Simulation summary

Within LDA, Sb2RuAlO6 [C2/m] (at 6 GPa) (remark: doubtful) is found to have a maximum spin magnetic moment on a single atom of 0.001 μ_B. Within PBE+U, MgGd3AlS7 [P63] is found to have a maximum spin magnetic moment on a single atom of 6.860 μ_B. Within r²SCAN+rVV10, BaMnO2 [R-3m, rhombohedral] is found to have a maximum spin magnetic moment on a single atom of 4.531 μ_B. Within AM05, NbWCo4 [F-43m, cubic] (+3% [001] uniaxial strain) (remark: doubtful) is found to have a maximum spin magnetic moment on a single atom of 0.000 μ_B. Within HSEsol, Sr2MnPtO6 [P4/mmm] (remark: doubtful) is found to have a maximum spin magnetic moment on a single atom of 3.253 μ_B. V2Fe2O3F9 [P1, triclinic] was studied in r2SCAN, where its maximum spin magnetic moment on a single atom equals 4.080 μ_B. Within PBE, BiMn2VO7 [Cm] (+2% biaxial strain in the (001) plane, other dimensions held) is found to have a maximum spin magnetic moment on a single atom of 3.635 μ_B, an E_strain of 7.860 meV atom⁻¹ and a mean in-plane stress σ_∥ (positive = tensile) of 5.178 GPa. Within HSE06, Tl3CeF6 [Fm-3m, cubic] (at 1.5 GPa) is found to have a maximum spin magnetic moment on a single atom of 0.902 μ_B. Within LDA, Mn2ZrTiO6 [R3, rhombohedral] (+0.75% equibiaxial strain in (0001)) is found to have a maximum spin magnetic moment on a single atom of 4.210 μ_B, an E_strain of 1.143 meV atom⁻¹ and a mean in-plane stress σ_∥ (positive = tensile) of 2.506 GPa. CdMnSeTe [I-4m2, tetragonal] was studied in PBE (remark: not the ground state), where its maximum spin magnetic moment on a single atom equals 4.289 μ_B. Within r2SCAN, NaLiNi2F7 [C2/m, monoclinic] is found to have a maximum spin magnetic moment on a single atom of 2.110 μ_B. PbBiFeTiO6 [Imm2] was studied in LAK, where its maximum spin magnetic moment on a single atom equals 4.060 μ_B.